{"compound": "Ni8PtP2", "space_group": "Cm", "method": "r2SCAN", "reflectivity for light of wavelength 450 nm [%]": 52, "reflectivity for light of wavelength 550 nm [%]": 57, "reflectivity for light of wavelength 633 nm [%]": 61, "reflectivity for light of wavelength 650 nm [%]": 62}